AlSb was studied in DFT-HSE06, where its calculated minimum vertical gap between the valence and conduction bands equals 2.24 eV. When it is measured, the smallest direct gap is 2.27 eV (300 K).

Within DFT-HSE06, Lu₂Hf₂O₇ (space group P1) is found to have a calculated minimum vertical gap between the valence and conduction bands of 5.81 eV, a calculated Eg (with SOC) of 5.74 eV and an energy relative to the most stable decomposition products of 29 meV atom⁻¹.

Within DFT-HSE06, Na2HgHfF8 (space group I-4) is found to have a calculated minimum vertical gap between the valence and conduction bands of 5.70 eV.

paralaurionite (Pb(OH)Cl) was studied in DFT-HSE06, where its calculated minimum vertical gap between the valence and conduction bands equals 3.78 eV.

ordered SrHf₀.₂₅Ti₀.₇₅O₃ (space group Cmmm) was studied in DFT-HSE06, where its calculated minimum vertical gap between the valence and conduction bands equals 3.51 eV, its mass per unit volume equals 5.80 g cm⁻³ and its energy relative to the most stable decomposition products equals 23 meV atom⁻¹.

Within DFT-HSE06, SrYCuTe₃ (space group Cmcm) is found to have a calculated minimum vertical gap between the valence and conduction bands of 1.52 eV.

LiTl₂AgTe₄ (space group I4̄2m) was studied in HSEsol, where its calculated minimum vertical gap between the valence and conduction bands equals 0.90 eV, its mass per unit volume equals 7.13 g cm⁻³ and its energy relative to the most stable decomposition products equals 119 meV atom⁻¹.

Within HSEsol, AgBr₂ (space group C2/m) is found to have a calculated minimum vertical gap between the valence and conduction bands of 2.19 eV, a mass per unit volume of 4.43 g cm⁻³ and an energy relative to the most stable decomposition products of 19 meV atom⁻¹.